Computed values

PBEsol gives Ag2AuIn in P4/mmm a formation energy from the elements of -0.11 eV/atom.